DFT results

homonuclear pair of neutral rubidium atoms in isolation, head-on approach along the lowest potential curve found, at the stated c.m. energy
functional: scalar-relativistic LDA
remark: not checked against measurements
minimum interatomic separation R_min in a collision at 1000 eV: 0.629 Å
minimum interatomic separation R_min in a collision at 3000 eV: 0.4464 Å